orthorhombic manganese gallium aluminum oxide (MnGaAlO<sub>4</sub>) (space group Cmcm), absolute temperature 600 K | r2SCAN+U | frequency at 50% cumulative lattice thermal conductivity 88 1/cm | frequency at 90% cumulative lattice thermal conductivity 223 1/cm
monoclinic Na(CH<sub>4</sub>ON<sub>2</sub>)Cl·H<sub>2</sub>O (space group C2) | r2SCAN+rVV10 and r2SCAN | elastic tensor component C<sub>44</sub> 8.5 GPa | elastic tensor component C<sub>55</sub> 11.6 GPa | elastic tensor component C<sub>66</sub> 6.2 GPa | elastic tensor component C<sub>15</sub> 11.4 GPa | elastic tensor component C<sub>25</sub> 1.3 GPa | elastic tensor component C<sub>35</sub> 3.7 GPa
cubic thorium phosphide (Th<sub>3</sub>P<sub>4</sub>) (space group I-43d) | DFT-r2SCAN | hole polaron binding energy (Fröhlich model) 16 meV | electron Fröhlich polaron binding energy 10 meV
LaMoN3 (space group R3c), electrons | r2SCAN+SOC (remark: The undoped crystal's own electrons and holes change the coefficient by 10 μV/K or more up to 10¹⁸ per cm³ at 900 K, and the second set's often at heavier doping and lower temperature too. Those values hang on the gap, and on giving electrons and holes the same relaxation time. r2SCAN usually makes a gap too narrow. HSE06 gives these bands a gap of 1.91 eV) | peak relaxation-time-normalized power factor at 300 K 27 ×10¹⁰ W/(m K² s) | peak relaxation-time-normalized power factor at 600 K 68 ×10¹⁰ W/(m K² s) | peak relaxation-time-normalized power factor at 900 K 96 ×10¹⁰ W/(m K² s)
monoclinic BiTeSe (space group C2/m) | r2SCAN+rVV10 | square root of the per-axis mean-square displacement (MSD) of Bi at 0 K 0.040 angstrom | square root of the per-axis mean-square displacement (MSD) of Te at 0 K 0.042 angstrom | square root of the per-axis mean-square displacement (MSD) of Se at 0 K 0.046 angstrom
orthorhombic GeOF<sub>2</sub> (space group Pnna), p-type conduction | HSE06+SOC (remark: The holes are so heavy that they may hop rather than move in bands, which the calculation assumes) | Seebeck coefficient (1e+18 cm⁻³ doping, 900 K) 894 uV/K | Seebeck coefficient (1e+19 cm⁻³ doping, 900 K) 695 uV/K | Seebeck coefficient (1e+20 cm⁻³ doping, 900 K) 497 uV/K | Seebeck coefficient (1e+21 cm⁻³ doping, 900 K) 297 uV/K
orthorhombic SiS<sub>2</sub> (space group Pna2<sub>1</sub>), absolute temperature 300 K | DFT-r2SCAN | median phonon mean free path for heat conduction 49 nm | median group velocity of heat-carrying phonons 2.8 km s⁻¹ | median τ<sub>ph</sub> (heat carriers) 15 ps
trigonal Bi<sub>3</sub>Mn<sub>4</sub>O<sub>12</sub>(NO<sub>3</sub>) (space group P312) | r2SCAN+U+rVV10 | P<sub>sp</sub> 0.0 μC cm⁻²